{"formula": "dehydrated amorphous SiO2 with strained, exposed Si sites and 1.4 free OH/nm²", "case": "surface O atom (bonded to Si, and to Hf of the adsorbate; 0.9 Å below the adsorbate-free surface's top heavy atom; one of 2 alike) beside reacted HfBr4 (split into Br3Hf (on O and Si) and Br (on Si)), at a coverage of 0.69/nm²", "xc": "PBEsol ΔSCF on r²SCAN+rVV10 geometries", "remark": "its lab check passed, but had no case like this; one small patch, and a learned potential made the glass; the surface is metastable, as it has a lower form; other products may be lower", "O 1s core-electron binding energy (CEBE) from the adsorbate-free substrate's vacuum level on a scale anchored to one measured line [eV]": 536.91, "O 1s core-level shift with respect to the substrate line [eV]": -1.27}